| crystal | system | method | remark | adsorption-induced vacuum level shift ΔE_vac (relative to the surface without adsorbate) [eV] |
|---|---|---|---|---|
| (101) face of alpha-cristobalite SiO₂ carrying 4.9 hydroxyls per square nanometre as single silanols | adsorbed product of the step O-Hf(NEtMe)3* + NH3 → O-Hf(NH2)(NEtMe)2* + HNEtMe (earlier: Hf(NEtMe)4 binds at O-H and loses NEtMe as HNEtMe), coverage 0.61 × 10¹⁴ cm⁻² | r²SCAN on r²SCAN+rVV10 geometries | the product may have lower forms | -0.44 |